DFT results

* a-InGaZnO$_4$, In atom (bonded to 6 O; to 5 O without the defect; 2.58 Å from the defect) at interstitial H (charge +1; as a hydroxyl; nearest metals Zn at 2.5 Å, Zn at 2.5 Å, In at 2.6 Å, Zn at 2.7 Å and Ga at 3.1 Å): HSE06 on r2SCAN geometries (remark: such values missed their lab check, which had only other elements; a learned potential made the glass; includes a lasting rearrangement of the glass) quadrupole coupling C_Q of ¹¹⁵In -143 MHz
* am-SiO$_2$ with a surface OH concentration of 4.1 per nm², O atom (in CH3O3S; bonded to S, and to Si of the surface) of the adsorbed product of the step OH* + MeSO3H → O3SMe* + H2O, θ = 0.69 nm⁻²: r2SCAN on r2SCAN+rVV10 geometries (remark: one small patch, and a learned potential made the glass; the surface is metastable, as it has a lower form; the product may have lower forms) Bader charge of O (ground state) -1.46 e, Bader charge of O (with the core hole, counting its charge) -0.83 e, adsorbate's gain of Bader electrons with the core hole (which overstates the charge transfer) 0.14